Simulation summary

CaMg3La2 (space group #123) by r2SCAN → DOS near E_F (about ±0.4 eV) 0.903 states/eV per atom, max. Γ phonon freq. (computed cell) 204.7 cm⁻¹
NiPtF6 (space group R-3), +1.5% biaxial strain in the (10-10) plane by SevenNet-0 (machine-learned potential) (remark: without LO-TO splitting) → highest phonon wavenumber at q = 0 (without LO–TO splitting) 579 cm⁻¹
Mg3Cd (space group Pm-3m) by MS-B86bl → DOS near E_F (about ±0.2 eV) 0.411 states/eV per atom
MgInAlO4 (space group #160), +3% uniaxial strain parallel to [0001] by PET-MAD-S 1.6+D3(BJ) (machine-learned potential) → energy difference ΔE with respect to the unstrained lattice 6.778 meV per atom, stress along the uniaxial loading direction (positive for tension) 6.507 GPa